Calculated properties

Within r²SCAN, an As dangling bond (backed by two Ga and one Al) with O in place of the As near the interface of Al2O3 on As-terminated GaAs(001) (interface 2: GaAs(001)/Al2O3, lower GaAs face, As termination, 1.0 Å into GaAs) (remark: one site in one model; not checked against measurements) is found to have a passivation reaction energy (negative if exothermic) exchanging atoms with O2 molecules and grey As (Fermi level at mid-gap of GaAs) of -1.83 eV.